ordered AlP0.25As0.5Sb0.25 [P3m1, no. 156], (11-20) facet, thickness t = 10.2 Å; r2SCAN; ionization potential: 5.21 eV
ordered InSe0.5S0.5 [Pmn2_1, no. 31], (100) facet, thickness t = 6.1 Å; HSE06@PBE; ionization potential: 5.92 eV
SiP, sheet; r2SCAN+D3(BJ); ionization potential: 5.98 eV
ordered Ge0.5Si0.5O2 [I4_1md, no. 109], (110) facet, thickness t = 8.6 Å; HSE06; ionization potential: 9.81 eV
ordered Si0.5Ge0.5 [Pmma, no. 51], (100) facet, H-capped slab of thickness 15.8 Å; PBE; ionization potential: 4.48 eV
Ba2PtH6 [Cmce, no. 64], (110) facet, thickness t = 8.2 Å; PBEsol; ionization potential: 3.75 eV
ordered Cd0.5Zn0.5Te [R3m, no. 160], (11-20) facet, thickness t = 4.4 Å; PBEsol; ionization potential: 5.40 eV
Ga3PAsSb [P3m1], (11-20) surface, 4.1 Å film; PBE; ionization potential: 5.19 eV
ordered In0.5Ga0.5Se0.5Te0.5 [P3m1, no. 156], 2D sheet, 1-layer slab; HSE06 (remark: doubtful); ionization potential: 5.88 eV
Na2TeO3 [Pma2], (100) surface, 15.9 Å film; PBE; ionization potential: 4.16 eV
CsCNS [Pnma], (100) surface, 12.3 Å film; HSE06@PBE; ionization potential: 6.27 eV
Na3HF2 [C2/m], (100) surface, 5.0 Å film; PBE; ionization potential: 4.30 eV